Compound  Space group  Case  Theory  Remark  Result
monoclinic hafnia  P2$_{1}$/c  La$_\text{Hf}$, net spin 1 μB at charge 0 and 0 μB at charge -1  DD-r2SCAN  the host also self-traps holes; from an extrapolated curve; such barriers missed their lab check, and real ones can be far lower  classical capture barrier from the configuration-coordinate curves (hole capture at charge -1) 0.00 eV; Marcus capture barrier (hole capture at charge -1) 0.01 eV
β-Si3N4  P63/m  P on N's site, on the N site with 3 Si neighbours at a mean 1.74 Å, net spin 0 μB at charge 0 and 1 μB at charge -1  DFT-HSE06  one charge is never the lowest (negative U); from an extrapolated curve; such barriers missed their lab check, and real ones can be far lower  classical capture barrier from the configuration-coordinate curves (electron capture at charge 0) 0.21 eV; Marcus capture barrier (electron capture at charge 0) 0.23 eV; classical capture barrier from the configuration-coordinate curves (hole capture at charge -1) 2.50 eV; Marcus capture barrier (hole capture at charge -1) 1.89 eV
hexagonal gallium(III) nitride  -  Ir$_\text{i}$, net spin 0 μB at charge +3 and 1 μB at charge +2, in a metastable form at charge +2  DFT-HSE06  one charge is never the lowest (negative U); the carrier changes its orbital on the way; from an extrapolated curve; such barriers missed their lab check, and real ones can be far lower  classical capture barrier from the configuration-coordinate curves (electron capture at charge +3) 0.07 eV